W3VS5Se3 in #156, S_{Se}^0 center (site 3 of 3), 36-atom cell, μi = μi(pure element) | rVV10 | defect formation energy -0.73 eV
Ta2Rh3(100) surface in #43, film thickness 9.4 Å | r2SCAN meta-GGA | mean NN distance 2.577 Å | slab thickness between the outermost nuclei 7.865 Å | closest atom–atom distance 2.516 Å
Mg2Sc2Pt3(11-20) surface in #166, film thickness 9.1 Å | DFT-LDA (remark: doubtful: it includes the strain energy of another functional's geometry) | surface energy 1.60 J/m^2
Ca2CdBi2 in Cmc21, (010) surface, 17.5 Å film | vdW-DF3-opt1 | conduction band minimum below the vacuum level 3.13 eV